Simulation summary

- TiTaWAl, (110) thin film, around 12 angstroms thick, outermost aluminum swapped out for copper: DFT (PBEsol) E_vac − EF 4.6 eV
- PtNi₃Al₆ (P3m1), (112̄0) slab, 4.1 Å slab: EAM (force field) surface energy 1.1 J m-2
- PdNb2S2Se4 (C2/m), neutral S-on-Se antisite (next to 2 Nb and 1 Pd), 27-atom cell: TM electronic DOS in a window of about ±0.4 eV centered on the Fermi energy 0.199 states/eV per atom
- In₃TiSn₂O₆ (C2/m): DFT (r2SCAN) compression modulus 121 GPa
- BaCdBiF, (100) film, about 9 Å thick (on the ordered crystal's own axes), with As for the outermost Bi: HISS electron affinity χ 1.8 eV
- Y₂GeCl₂, Br at the Cl position in a sheet, 1/14 substitution: PET-MAD-S 1.6 (machine-learned potential) ΔE_sub 0.4 eV
- RbMnVCl₆ (P312), (112̄0) slab, 6.3 Å slab: hybrid DFT (HSE06) largest atomic spin magnetic moment 4.453 μB
- ZrTa2N (P4/nmm), (100) surface, 9.9 Å film: DFT (r2SCAN) surface energy 2.6 J m-2
- TiNbVIr, (110) thin film, around 13 Å in thickness: hybrid DFT (HSE06) computed bandgap 0.0 eV
- Zr₃GeO (Cmcm), (110) slab, 6.7 Å slab: r²SCAN+D3(BJ) surface energy 2.2 J m-2
- AgNiO₂ (C2/c), (001) slab, 7.4 Å slab: PBEsol+DMFT computed bandgap 0.0 eV
- NbMo₃S₄Se₄ (P6̄m2), neutral Se vacancy (next to 3 Mo), 36 atoms per supercell, pure elements as reference: PET-MAD-S 1.6 (machine-learned potential) (remark: doubtful: it includes the strain energy of another functional's geometry) E_form 2.5 eV
- NbPt12Zn3 (P4/mmm), Au substituting for Pt (site 1 of 5), 1 in 24: N12 (remark: doubtful: it includes the strain energy of another functional's geometry) ΔE_sub 1.0 eV
- BaAs₂F₈ (C2/m): rev-vdW-DF2 computed bandgap 4.6 eV
- ScHf4Zn5 (P4/mmm), (110) surface, 9.2 Å film: r²SCAN+SOC (remark: doubtful: it includes the strain energy of another functional's geometry) surface energy 1.8 J m-2
- ZnSnSbBi, (112̄0) thin film, roughly 9 angstroms thick, using the ordered phase's crystallographic axes, outermost bismuth atoms replaced by arsenic: hybrid DFT (HSE06) ionization energy 4.9 eV
- HfZrSSe3 (P2/m), neutral Se vacancy (site 3 of 3), 24-atom cell: r²SCAN+rVV10 (remark: doubtful: the moment doesn't fit the electron count, so bands are partly filled on this k-mesh) total magnetic moment per cell 1.642 μB, largest atomic spin magnetic moment 0.266 μB
- Hf₂TiVTe₈ (C2/m): rev-vdW-DF2 magnetic moment per atom 0.1 μB per atom
- LaTiNi₂Ge₂ (P3̄m1): r²SCAN+rVV10 (remark: doubtful: it includes the strain energy of another functional's geometry) enthalpy of formation -0.8 eV/atom
- Sc2Zr2N3, (001) film, about 11 Å thick (on the ordered crystal's own axes), with Hf for the outermost Zr: DFT (PBEsol) E_vac − EF 3.6 eV
- HfSSe (C2/m), nanosheet, 1L: r²SCAN+D3(BJ) nearest-neighbor distance averaged over all atoms 2.585 Å, height difference Δz between the highest and lowest atoms 3.199 Å, cell parameter a 3.698 Å, unit cell dimension b 6.396 Å
- CoIr₃Sb₄P₄ (P1): sX-LDA computed bandgap 0.3 eV
- SrPb₂B₃P₃O₁₅ (C2): hybrid DFT (HSE06) computed bandgap 6.4 eV
- Mo₂V₂S₃Se₅ (Pm): MVS (remark: doubtful: a missing or small moment may come from starting with too little spin, or none) electronic DOS in a window of about ±0.4 eV centered on the Fermi energy 0.490 states/eV per atom